Simulation summary

Within the Wannier-Mott model (on r2SCAN's masses and permittivity), cubic ZnBe3Se4 (P-43m, cubic) (remark: by the Wannier-Mott model) is found to have a calculated binding energy of the exciton associated with the optical gap of 0.08 eV. rhombohedral InGeSe3 (R-3, rhombohedral) was studied in the Wannier-Mott model (on r2SCAN's masses and permittivity) (remark: by the Wannier-Mott model), where its calculated binding energy of the exciton associated with the optical gap equals 0.03 eV. triclinic Rb2Sb2Te5 (P-1, triclinic) was studied in the Wannier-Mott model (on r2SCAN's masses and permittivity) (remark: by the Wannier-Mott model), where its calculated binding energy of the exciton associated with the optical gap equals 0.03 eV. monoclinic InTeSe (P2_1/c, monoclinic) was studied in the Wannier-Mott model (on r2SCAN's masses and permittivity) (remark: by the Wannier-Mott model), where its calculated binding energy of the exciton associated with the optical gap equals 0.02 eV. Within the Wannier-Mott model (on r2SCAN's masses and permittivity), orthorhombic Ag3AsSe4 (Pmn2_1, orthorhombic) (remark: by the Wannier-Mott model) is found to have a calculated binding energy of the exciton associated with the optical gap of 0.01 eV. orthorhombic CdHfO3 (cadmium hafnate) (Pnma, orthorhombic) was studied in the Wannier-Mott model (on r2SCAN's masses and permittivity) (remark: by the Wannier-Mott model), where its calculated binding energy of the exciton associated with the optical gap equals 0.17 eV. tetragonal BaMgSbF (P4/nmm, tetragonal) was studied in the Wannier-Mott model (on r2SCAN's masses and permittivity) (remark: by the Wannier-Mott model), where its calculated binding energy of the exciton associated with the optical gap equals 0.08 eV. Within the Wannier-Mott model (on r2SCAN's masses and permittivity), orthorhombic GaTeCl (Pnnm, orthorhombic) (remark: by the Wannier-Mott model) is found to have a calculated binding energy of the exciton associated with the optical gap of 0.08 eV. Within the Wannier-Mott model (on r2SCAN's masses and permittivity), monoclinic PbB2Se4 (P2_1/c, monoclinic) (remark: by the Wannier-Mott model) is found to have a calculated binding energy of the exciton associated with the optical gap of 0.06 eV. FeSi-type RuGe was studied in the Wannier-Mott model (on r2SCAN's masses and permittivity) (remark: by the Wannier-Mott model), where its calculated binding energy of the exciton associated with the optical gap equals 0.01 eV.